Simulation summary

With r²SCAN+rVV10 on r²SCAN geometries, we obtain for cleavage through a sheet of Al on Ru sites in the (0001) plane of Ru in P63/mmc (3.95 Al per nm² or 1 per 4 primitive cells of the plane, neutral cell, cut between atomic planes 2.13 Å apart) (remark: the same calculation in r2SCAN missed its lab check) a change in relaxed work of separation per Al atom (bulk-to-surface segregation energy, negative if embrittling) of -0.94 eV and a relative change in relaxed work of separation with respect to the pure crystal of -9.1 %.